Simulation summary

At the DFT (r2SCAN) level, Rh4ZnAl3 (I4/mmm, tetragonal) shows a free-carrier plasma energy without interband screening of 4.91 eV, a smallest principal value of unscreened ħω_p of 4.77 eV, a lowest plasmon excitation energy of 19.65 eV, a solar-weighted absorptance of an optically thick sample of 46 %, a luminous transmittance of a 10 nm thick film of 27 % and a width of the photon-energy range with hyperbolic dispersion of 0.00 eV.
At the DFT (r2SCAN) level, Zr3SbN (Cmcm, orthorhombic) shows a volume-normalised absorption cross-section of a small spherical particle in water over 400–700 nm of 18 μm²/μm³ and a volume-normalised absorption cross-section of a small spherical particle in water over 700–1350 nm of 4.8 μm²/μm³.
At the DFT (r2SCAN) level, Na3LaP2 (P-3m1, trigonal) shows a formation energy relative to the convex hull of 60 meV atom⁻¹, a cohesive energy of the solid of 3.18 eV per atom and a density ρ of 3.33 g/cm3.
At the r2SCAN+U level, CoCO3 (Cmcm, orthorhombic) shows a stiffness matrix element C44 of 110 GPa, a stiffness matrix element C55 of 20.3 GPa and a stiffness matrix element C66 of 25.3 GPa.